DFT results

With PBEsol, we obtain for Au₃Cu [I4/mmm] an elastic constant C13 of 156.2 GPa, an elastic constant C33 of 202.8 GPa, an elastic constant C44 of 41.44 GPa and a Hill-averaged Poisson ratio of 0.435. Calculations on C6H16B2Cl4N2 [P-1] (+4.5% biaxial strain in the (001) plane, other dimensions held) with r²SCAN+D3(BJ) (remark: doubtful) yield a directionally averaged hole effective mass (harmonic mean) of 4.287 m_0.